First-principles data

A Zn atom (bonded to 4 O; 2.83 Å from the defect) at an O vacancy (charge 0; the missing O was bonded to 1 In, 1 Ga and 2 Zn; nearest metals In at 1.6 Å, Zn at 1.8 Å, Ga at 2.3 Å, Zn at 2.8 Å and Ga at 3.4 Å) in amorphous InGaZnO4 (cooled at 270 K/ps) was studied in LAK on r²SCAN geometries (remark: such values missed their lab check; a learned potential made the glass), where its C_Q (e²qQ/h) of ⁶⁷Zn equals 22.2 MHz.

one He atom on free-standing pristine monolayer InSe was studied in transition-state theory on RPBE-D3(0) on r²SCAN+rVV10 geometries (remark: not checked against measurements; rough, by a factor of ten or more; no tunnelling), where its log10(rate/s⁻¹) for single-pore barrier crossing from the gas (p = 1 bar, T = 25 °C) equals -18.3 and its log10(rate/s⁻¹) for single-pore barrier crossing from the gas (p = 1 bar, T = 400 °C) equals -4.3.

*BHN(CH3)2 → *BN(CH3)2 + *H over Mo(110) was studied in harmonic transition-state theory on RPBE//rev-vdW-DF2, where its log10(kf/s⁻¹) at 200 °C equals 10.3, its log10(kf/s⁻¹) at 300 °C equals 10.9, its log10(kf/s⁻¹) at 400 °C equals 11.2 and its log10 of the site-normalized backward rate constant in s⁻¹ at unit coverages, 300 °C equals 9.9.

Within r²SCAN on r²SCAN+rVV10 geometries, a Cl atom (in Cl5Si2; bonded to Si; one of 3 alike) of the adsorbed product of the step O-H* + Si2Cl6 → O-Si(SiCl3)Cl2* + HCl (SiCl3 = trichlorosilyl) on monoclinic HfO2(-111) hydroxylated to 2.3 bridged and 2.3 terminal OH groups/nm² (coverage 0.76 per nm²) (remark: the product may have lower forms) is found to have an initial-state Bader charge of Cl (no core hole) of -0.74 e, a Bader charge of Cl with the core hole (hole charge included) of 0.02 e and a change in adsorbate Bader electron population from the ground state to the core-hole state (overestimates electron transfer) of 0.14.

N on O's site next to interstitial H in monoclinic ZrO2 (space group P21/c) (charge +1, spin 1/2, on the O site with 3 Zr at a mean 2.09 Å, about C1 symmetry, nucleus: N with 1 H at 1.03 Å and 3 Zr at 2.21 to 2.37 Å, part of the defect and with the most spin) was studied in DD-PBE0 on HSE06 geometries (remark: this charge is never the stable one), where its isotropic hyperfine parameter A_iso of ¹⁴N equals 22.4 MHz, its axial part b of the ¹⁴N hyperfine interaction (A∥ = a_iso + 2b) equals 37.6 MHz, its ¹⁴N NQCC equals 4.76 MHz and its integrated spin magnetization in the atom's Voronoi volume equals 0.735 electrons.

Within r²SCAN+rVV10, dichlorobis(cyclopentadienyl)hafnium adsorbed on amorphous WO3 with an OH density of 4.1 nm⁻², as a model of native W oxide (1.46 nm² cell) (remark: one patch of a glass that a learned potential made) is found to have a nearest-neighbour distance from the molecule's Cl to surface H of 2.12 Å and a Bader charge of the adsorbate of 0.10 e.

Within CCSD(T)//ωB97X-D3(BJ), gaseous TiF(OH)2 (name: fluorodihydroxotitanium) (remark: not checked against measurements; spin-contaminated) is found to have an adiabatic electron affinity (EA_a) of 0.41 eV and a vertical electron detachment energy of the anion of 0.99 eV.

the third transition state in the aqueous cleavage of the In-O bond of In(OH)2(H2O)-OZn(OH)(H2O)2 (a cluster model of an oxide of In, Ga, Zn or Sn, such as IGZO or ITO) by HF2⁻ (3 further explicit waters, etchant at 1 mol/L, a path on which the metal first binds the new group; at this point: 2 H transfers) was studied in B3LYP-D4/C-PCM, where its distance between the central In and the leaving O equals 2.313 Å and its imaginary frequency magnitude equals 625 cm⁻¹.

Within transition-state theory on r²SCAN+rVV10, the reaction [C2H5O]* + Ru(tmm)(CO)3 → [C2H5O]Ru(tmm)(CO)2* + CO (Ru(tmm)(CO)3 = tricarbonyl(trimethylenemethane)ruthenium) at a full inhibitor layer of ethanol (bound by EtOH + OH* → C2H5O* + H2O; 4.7 per nm²), less one molecule per cell, on a-Ta2O5 with an OH site density of 4.7 sites/nm² (1.27 nm² cell, gas at 10 Pa) (remark: not checked against measurements; an unconfirmed saddle; one patch of a glass that a learned potential made; the slab has a lower form; with estimated vibrations) is found to have a log10 of the prefactor of the reaction from the adsorbed state in s⁻¹ at 250 °C of 12.2 and a log10 of the forward rate constant from the adsorbed state (s⁻¹) at 250 °C of -5.0.

Within PBEsol, hexagonal NbAu2 (space group P6/mmm, no. 191) (remark: not checked against measurements; the phonons aren't converged; the lattice has imaginary phonons at 295 K in one or more functionals) is found to have a resistivity–mean free path product for transport along a, constant-λ approximation of 28.5 ×10⁻¹⁶ Ω m², a ρ₀λ product along c (constant mean free path approximation) of 8.93 ×10⁻¹⁶ Ω m² and a (ρ₀λ)_avg, average over transport directions, constant mean free path of 16.5 ×10⁻¹⁶ Ω m².

the reaction Ti(N(CH3)2)2Cl* + Al(CH3)2Cl2* → Ti(N(CH3)2)2(CH3)Cl* + Al(CH3)Cl2* on Al-terminated γ-TiAl(110) was studied in harmonic transition-state theory on RPBE//rev-vdW-DF2 (remark: may include the slab's own magnetism; the program warned about an electronic state; close to its periodic image, so may depend on the cell's size; only an estimate, as no saddle converged), where its log10 of the forward rate coefficient in s⁻¹ per surface site at 200 °C, for unit coverages of the reactants equals -9.5, its log10 of the forward rate coefficient in s⁻¹ per surface site at 300 °C, for unit coverages of the reactants equals -6.1, its log10 of the forward rate coefficient in s⁻¹ per surface site at 400 °C, for unit coverages of the reactants equals -3.7 and its log10 of the site-normalized backward rate constant in s⁻¹ at unit coverages, 300 °C equals -0.6.

Within r²SCAN+rVV10, a 4-atom Mo cluster on monolayer WS2 (lowest heaped or upright form) is found to have a d_min(Mo-Mo) in the cluster of 2.08 Å, a shortest bond length to surface S of 2.27 Å, a cluster net charge from Bader analysis of 1.62 e, a net Hirshfeld spin moment of the cluster of 0.0 Bohr magnetons and a cluster–substrate binding energy excluding the relaxation of the detached cluster (positive = bound) of 4.38 eV.

Within r²SCAN on HSE06 geometries, the hydrogen-hydrogen pair (H_{i}–H_{i}) in sapphire (aluminium oxide) (charge +1, spin 1/2, about C1 symmetry, nucleus: O with 4 Al at 1.86 to 2.00 Å and 2 H at 1.99 to 2.12 Å, 2.12 Å from the atom with the most spin) (remark: this charge is never the stable one) is found to have an eQV_zz/h at the ¹⁷O nucleus of 2.01 MHz and an integrated spin magnetization in the atom's Voronoi volume of 0.053 electrons.

tetragonal SrAu3Ge (space group P4/nmm, no. 129) (r2SCAN structure) was studied in LAK + Boltzmann transport with a constant relaxation time (remark: the same calculation in r2SCAN missed its lab check on Hall coefficients for a constant mean free path), where its low-field Hall coefficient R0 for H ∥ a at T = 295 K equals -1.93 ×10⁻¹⁰ m³/C, its normal Hall coefficient at 295 K in a weak magnetic field parallel to c (negative for n-type conduction) equals -1.72 ×10⁻¹⁰ m³/C and its orientation-averaged normal Hall coefficient at 295 K (low field, negative for n-type conduction) equals -1.86 ×10⁻¹⁰ m³/C.

Within PBEsol, the band of the antisymmetric Hf-O stretch of OH bonded to Hf (one mode per cell) at the reacting site before the step Hf-O-H* + SiH3(NiPr2) → Hf-O-SiH3* + HNiPr2 (earlier: HfCl4 binds at O-H and loses Cl as HCl, then H2O replaces the grafted group's Cl with OH, releasing HCl (three times)) on α-cristobalite SiO2(101) with 4.9 single silanols per nm² (1.6 nm² cell) is found to have a bond length averaged over the stretching bonds of 2.038 Å.

Within PBEsol on HSE06 geometries, the boron-sulfur pair (BSi–SSi) in diamond cubic silicon (space group Fd-3m, no. 227) (charge 0, spin 1/2, about C3v symmetry, nucleus: Si with 1 S at 2.33 Å and 3 Si at 2.34 to 2.37 Å, 4.37 Å from the atom with the most spin, mean of 3 alike) (remark: probably depends on the cell's size; the isotropic part lacks core polarization) is found to have a ²⁹Si a_iso of -5.55 MHz and an A_dip(²⁹Si) (A∥ = A_iso + 2A_dip) of -4.50 MHz.

a vacancy on an O site in a stack of m-HfO2(010) with W(110) electrodes on both sides (9.7 Å from the electrode's outer plane at interface 1, in the monoclinic HfO2, at a site bonded to 3 Hf, 9.4×10¹³ per cm²) was studied in r2SCAN (remark: one site in one model; not checked against measurements), where its defect formation energy for electrons exchanged with the electrode Fermi level, with respect to O2 molecules equals 6.82 eV, its oxygen scavenging energy of this site, with the O ending as an interstitial in the electrode interior (negative = favorable) equals 7.11 eV and its interface segregation energy of O from this site, nearer interface (negative if favourable) equals 1.75 eV.

Within ωB97M-V//r²SCAN+rVV10, the reaction F* + H* → HF(g) (recombinative desorption) at two neighbouring atoms of a step's edge (Si-F and Si-H) on otherwise H-passivated 4H-SiC(000-1) surface with bilayer-high steps (2.62 nm² cell) (remark: not checked against measurements; a structure isn't fully relaxed; its electronic state is in doubt) is found to have a ΔE_rxn (separated products) of 5.06 eV.

the 3C polytype of SiC (F-43m) with bismuth substituting for 3.7% of the carbon at a dopant density of 1.8×10²¹ cm⁻³ (periodic array of neutral dopants, at the undoped r2SCAN lattice) was studied in r2SCAN (remark: the same calculation in HSE06 missed its lab check), where its spin–orbit coupling (SOC) correction to the optical mass for rigid-band filling of the pure host to the same electron density equals 0.0 %.

An O atom (bonded to 3 In; 3.28 Å from the defect) at an O vacancy holding one H (charge +1; as H on metal; the missing O was bonded to 3 In; nearest metals In at 2.0 Å, In at 2.1 Å, In at 2.8 Å, In at 3.3 Å and In at 3.7 Å) in indium zinc oxide (amorphous, 2 In per 1 Zn) was studied in r2SCAN (remark: not checked against measurements; a learned potential made the glass; without the cell's charged background, about 0.2 eV higher per unit of positive charge; with the core hole its sign may differ), where its initial-state O 1s binding energy relative to the average for oxygen in the defect-free film equals -0.22 eV and its initial-state chemical shift of the O 1s XPS binding energy from the same atom's defect-free value equals 0.20 eV.

Within r²SCAN+rVV10, the band of the rock of NH2 bonded to Si (the lower in wavenumber of 2 such; 2 modes per cell) at the reacting site after the step N-H* + MoCl5 → N-MoCl4* + HCl on β-Si3N4(0001) with 6.0 NH2 and 6.0 NH per nm² (1.5 nm² cell) (remark: not checked against measurements; the product may have lower forms; less sure, as it couples to atoms that were held) is found to have an infrared band strength per cell for out-of-plane polarisation of 0.5 km/mol.

the reaction Ru(dmbd)(CO)3* → Ru(CH3C(CH)C(CH2)CH3)(CO)3* + H* on Ru(0001) precovered with 3.8 NH per nm² (1.59 nm² cell, dmbd: 2,3-dimethylbutadiene) was studied in rev-vdW-DF2 (remark: DFT didn't follow the whole path), where its C-H separation at the saddle point for the dissociating bond equals 1.61 Å, its modulus of the imaginary harmonic frequency of the transition structure on a rigid slab equals 863 cm⁻¹, its total net Bader charge of the adsorbed species in the TS geometry equals -1.43 e and its ZPE difference between transition state and initial state equals -0.25 eV.

the splitting of a free RuO2Br molecule into neutral RuOBr and O fragments was studied in r²SCAN-D4//ωB97X-D3(BJ) (remark: not checked against measurements; a ground state's spin is unsure), where its bond cleavage energy at 0 K equals 5.35 eV.

Within HSE06, an O atom (bonded to 2 Si at 1.61 Å with an angle of 144°; 5.7 Å into the amorphous SiO2 from the interface) in a stack of SiO2/Si(001) (model 3) (remark: one small model of the interface) is found to have a q_O (IAO, ground state) of -0.93 e.